First-principles data

SiCl4 adsorbed on GaAs(100)-(2×2), ending in As-S pairs, coverage 0.78 per nm², intact by r²SCAN+rVV10 → shortest nonbonded distance from adsorbate Cl to surface As 3.67 Å, largest change in Si-Cl bond length on adsorption 0.012 Å